Crystal & Symmetry & Case & Theory & Remark & Result \\
\hline
RuCo2CuAl4 & I4/mmm & (100) surface, 3.9 Å film & PBEsol+SOC & doubtful: it includes the strain energy of another functional's geometry & surface energy per unit area 2.34 J m⁻² \\
L21 ThAu$_2$In(110) slab & - & 12.5 Å film & r2SCAN+SOC & - & E$_{vac}$ − E$_F$ 4.02 eV \\